Calculations on tetragonal SrRhNiBiSb (P4/nmm) with PET-OMat-S (machine-learned potential) yield a volume of 22.6 Å^3/atom.
With rSCAN, we obtain for hexagonal Mg2Cu2PAs (P-6m2) a volume of 16.3 Å^3/atom.